Calculated properties

| formula | space group | theory | result |
|---|---|---|---|
| K2NbO3(OH) | Pc | r2SCAN | largest squared coupling factor of the longitudinal thickness mode 44.9 %; highest longitudinal piezoelectric charge constant 50.2 pC/N; maximum longitudinal piezoelectric constant e$_{33}$ 3.05 C m⁻²; largest thin-film transverse piezoelectric coefficient e31,f 2.15 C m⁻²; largest g$_{33}$ over all crystal orientations 169.0 mV m/N; maximum energy harvesting figure of merit e$_{31}$,f²/ε 17.8 GPa |
| Zr$_3$GeO$_8$ | P$\bar{4}$3m, no. 215 | r2SCAN | largest squared coupling factor of the longitudinal thickness mode 0.9 %; highest longitudinal piezoelectric charge constant 4.2 pC/N; maximum longitudinal piezoelectric constant e$_{33}$ 0.75 C m⁻²; largest thin-film transverse piezoelectric coefficient e31,f 0.85 C m⁻²; largest g$_{33}$ over all crystal orientations 23.0 mV m/N; maximum energy harvesting figure of merit e$_{31}$,f²/ε 4.0 GPa |
| Ba2(OH)3I | P-62m | r2SCAN+rVV10 | largest squared coupling factor of the longitudinal thickness mode 0.5 %; maximum longitudinal piezoelectric constant e$_{33}$ 0.15 C m⁻²; largest thin-film transverse piezoelectric coefficient e31,f 0.27 C m⁻²; maximum energy harvesting figure of merit e$_{31}$,f²/ε 0.8 GPa; d$_h$ 0.0 pC/N |
| Li$_2$NaBrCl$_2$ | Cmc2$_1$, no. 36 | r2SCAN | largest squared coupling factor of the longitudinal thickness mode 16.7 %; highest longitudinal piezoelectric charge constant 38.8 pC/N; maximum longitudinal piezoelectric constant e$_{33}$ 0.52 C m⁻²; largest g$_{33}$ over all crystal orientations 499.1 mV m/N; d$_h$ 8.0 pC/N; maximum shear-mode piezoelectric charge coefficient 45.1 pC/N |
| sodium lead tin fluoride (Na$_2$PbSnF$_6$) | R3, no. 146 | r2SCAN | largest squared coupling factor of the longitudinal thickness mode 41.9 %; maximum longitudinal piezoelectric constant e$_{33}$ 1.52 C m⁻²; largest thin-film transverse piezoelectric coefficient e31,f 1.98 C m⁻²; maximum energy harvesting figure of merit e$_{31}$,f²/ε 19.9 GPa; d$_h$ 32.6 pC/N; lowest eigenvalue of the piezoelectric strain tensor d$_{3jk}$ (field along polar axis 3) 9.9 pC/N |
| potassium sodium titanium oxide (KNaTiO$_3$) | I4mm, no. 107 | r2SCAN | largest squared coupling factor of the longitudinal thickness mode 2.2 %; highest longitudinal piezoelectric charge constant 14.7 pC/N; maximum longitudinal piezoelectric constant e$_{33}$ 0.46 C m⁻²; largest thin-film transverse piezoelectric coefficient e31,f 0.91 C m⁻²; largest g$_{33}$ over all crystal orientations 74.2 mV m/N; maximum energy harvesting figure of merit e$_{31}$,f²/ε 3.2 GPa |
| samarium niobium oxide (Sm$_3$NbO$_7$) | Amm2, no. 38 | r2SCAN | largest squared coupling factor of the longitudinal thickness mode 10.9 %; highest longitudinal piezoelectric charge constant 18.1 pC/N; maximum longitudinal piezoelectric constant e$_{33}$ 1.98 C m⁻²; largest thin-film transverse piezoelectric coefficient e31,f 1.68 C m⁻²; largest g$_{33}$ over all crystal orientations 67.6 mV m/N; maximum energy harvesting figure of merit e$_{31}$,f²/ε 11.0 GPa |
| K$_2$ReH$_9$ (potassium nonahydridorhenate) | P$\bar{6}$2m, no. 189 | r2SCAN | largest squared coupling factor of the longitudinal thickness mode 1.1 %; highest longitudinal piezoelectric charge constant 8.4 pC/N; maximum longitudinal piezoelectric constant e$_{33}$ 0.15 C m⁻²; largest thin-film transverse piezoelectric coefficient e31,f 0.22 C m⁻²; largest g$_{33}$ over all crystal orientations 135.0 mV m/N; maximum energy harvesting figure of merit e$_{31}$,f²/ε 0.8 GPa |
| BiLaSb$_2$O$_8$ | C2, no. 5 | r2SCAN | largest squared coupling factor of the longitudinal thickness mode 6.4 %; highest longitudinal piezoelectric charge constant 14.0 pC/N; maximum longitudinal piezoelectric constant e$_{33}$ 1.42 C m⁻²; largest thin-film transverse piezoelectric coefficient e31,f 1.51 C m⁻²; largest g$_{33}$ over all crystal orientations 71.0 mV m/N; maximum energy harvesting figure of merit e$_{31}$,f²/ε 10.7 GPa |
| LiSCN (lithium thiocyanate) | Pmn2$_1$, no. 31 | r2SCAN | largest squared coupling factor of the longitudinal thickness mode 1.1 %; highest longitudinal piezoelectric charge constant 1.3 pC/N; maximum longitudinal piezoelectric constant e$_{33}$ 0.11 C m⁻²; largest thin-film transverse piezoelectric coefficient e31,f 0.25 C m⁻²; largest g$_{33}$ over all crystal orientations 17.4 mV m/N; maximum energy harvesting figure of merit e$_{31}$,f²/ε 0.7 GPa |
| Mg3TeO6 | R3 | r2SCAN | largest squared coupling factor of the longitudinal thickness mode 0.9 %; highest longitudinal piezoelectric charge constant 2.0 pC/N; maximum longitudinal piezoelectric constant e$_{33}$ 0.46 C m⁻²; largest thin-film transverse piezoelectric coefficient e31,f 0.34 C m⁻²; largest g$_{33}$ over all crystal orientations 23.9 mV m/N; maximum energy harvesting figure of merit e$_{31}$,f²/ε 1.6 GPa |
| TaVO5 | Cc | r2SCAN | largest squared coupling factor of the longitudinal thickness mode 30.6 %; maximum longitudinal piezoelectric constant e$_{33}$ 11.15 C m⁻²; largest thin-film transverse piezoelectric coefficient e31,f 5.28 C m⁻²; maximum energy harvesting figure of merit e$_{31}$,f²/ε 14.5 GPa; k²_max (thickness-shear mode) 25.2 % |